First-principles data

## vacuum-separated Hf0.5Zr0.5O2 (111) slab containing 3 cation layers and constructed from the monoclinic structure (space group P21/c), Hf and Zr in alternate planes, in-plane lattice relaxed, with areas as cut, bare
r²SCAN+rVV10 results
remark: not checked against measurements
mean bond length of O bound to 2 cations (at the surface): 1.99 Å
mean Bader charge of O bound to 2 cations (at the surface): -1.25 e
mean bond length of O bound to 3 cations (at the surface): 2.13 Å
mean Bader charge of O bound to 3 cations (at the surface): -1.33 e
mean bond length of O bound to 4 cations (at the surface): 2.20 Å
mean Bader charge of O bound to 4 cations (at the surface): -1.35 e